{"compound": "initially bare α-quartz SiO2(0001), closed by siloxane bridges, after replacing 7.0 O per nm² by S", "system": "reaction O(surface) + 1/2 S2(g) → S(surface) + 1/2 O2(g), surface area of 1.44 nm² per cell", "method": "r²SCAN+rVV10", "remark": "not checked against measurements", "coverage-averaged reaction energy, 0 → this coverage [eV]": 2.99}
{"compound": "initially bare Si0.5Ge0.5(100), with buckled dimers (p(2×2)), after adsorbing 3.3 O per nm²", "system": "reaction H2O(g) → O(surface) + H2(g), 1.23 nm² cell", "method": "HSE06//r²SCAN+rVV10", "remark": "r2SCAN+rVV10 missed its lab check on metals; a rebuilt layer, which a real surface needn't reach; one random arrangement of the alloy", "coverage-averaged reaction energy, 0 → this coverage [eV]": -1.19}